r2SCAN run on Ba4SrPu3O12 in Im-3m, No. 229 finished: net moment = 0.5 μB/atom
r2SCAN run on CsK2CoO2 in I4/mmm finished: net moment = 0.0 μB/atom
r2SCAN run on Rh2FeGa in Fm-3m finished: net moment = 1.1 μB/atom
r2SCAN+rVV10 run on Na2Pb3UTe6 in C2/m, No. 12 finished: net moment = 0.0 μB/atom